{"compound": "CaAg2SiS4", "space_group": "I222", "method": "r2SCAN+rVV10", "shear modulus [GPa]": 16, "Young's modulus (Y) [GPa]": 43}
{"compound": "TiSnO3", "space_group": "R3m", "method": "r²SCAN", "mass per unit volume [g/cc]": 5.64, "signed distance to the hull of all other phases (positive above) [meV per atom]": 113, "cohesive energy (E_coh) [eV/atom]": 5.74}
{"compound": "KMo2O5", "space_group": "Pnma", "method": "r²SCAN", "magnetization M [μB per atom]": 0.00}
{"compound": "Na2Y14RhO14I14Br5", "space_group": "P-1", "method": "r²SCAN", "magnetization M [μB per atom]": 0.00}
{"compound": "Sc2TiFe5Co", "space_group": "P-3m1", "method": "r²SCAN", "shear modulus [GPa]": 78, "Young's modulus (Y) [GPa]": 195}
{"compound": "HfTiNb2C4", "space_group": "Cmmm", "method": "r²SCAN", "K_0 [GPa]": 284}
{"compound": "CoZn2Ga", "space_group": "Cmmm", "method": "r²SCAN", "mass per unit volume [g/cc]": 6.95, "cohesive energy (E_coh) [eV/atom]": 2.60, "electronic density of states at the Fermi level N(E_F) [per eV per atom]": 0.367}
{"compound": "YScN2", "space_group": "R-3m", "method": "G0W0@r2SCAN", "calculated E_g^QP (G₀W₀) [eV]": 1.02}